Computed values

| Compound | Symmetry | Theory | Result |
|---|---|---|---|
| Ga$_3$IrSr | I4mm | SevenNet-l3i5 (machine-learned potential) | atomic volume 21.5 Å³/atom |
| CdMg$_2$O$_3$ | Immm | MACE-MPA-0 (machine-learned potential) | enthalpy of formation -2.20 eV atom⁻¹ |